According to WC, ZnSrAs (C2/m, No. 12) (at the lattice parameters of SrZnP) has a theoretical smallest direct gap of 0.948 eV.